Compound  Space group  Functional  Result  observed
gallium sulfide GaS  I4/mcm, no. 140  r²SCAN  density 3.992 g/cm³; mean distance to the nearest neighbour 2.471 Å; lattice constant a 7.513 Å; lattice constant c 6.000 Å; mean distance from Ga to its 4 nearest neighbours 2.694 Å  GaS (hexagonal (lamellar), P63/mmc): density 3.86 g/cm³
Ti3V2Al intermetallic  Cmmm, no. 65  r²SCAN  density 4.879 g/cm³; mean distance to the nearest neighbour 2.627 Å; lattice constant a 4.540 Å; lattice constant b 12.73 Å; lattice constant c 3.210 Å; mean distance from V to its 8 nearest neighbours 2.696 Å  -
Cu3AgHf2P4  Cm  r²SCAN  density 8.089 g/cm³; mean distance to the nearest neighbour 2.390 Å; lattice constant a 14.20 Å; lattice constant b 3.830 Å; lattice constant c 6.650 Å; β of the conventional cell 117.8 °  -
Ti3NbCo8Al4 intermetallic  Pm-3m, no. 221  GGA-PBEsol  density 6.962 g/cm³; mean distance to the nearest neighbour 2.503 Å; lattice constant a 5.795 Å; mean distance from Ti to its 8 nearest neighbours 2.505 Å; mean distance from Nb to its 8 nearest neighbours 2.522 Å  -